DFT results

- monoclinic InGaS<sub>3</sub> (space group Cm, No. 8): DFT-PBE bulk modulus 24 GPa
- InScGaAlO6 (space group R3): DFT (LDA) bulk modulus 214 GPa
- cubic Ga<sub>4</sub>As<sub>3</sub>P (space group P-43m, No. 215): GFN1-xTB (tight binding) bulk modulus 61 GPa
- orthorhombic SnWO<sub>5</sub> (space group Pmc2<sub>1</sub>, No. 26): DFT (LDA) bulk modulus 145 GPa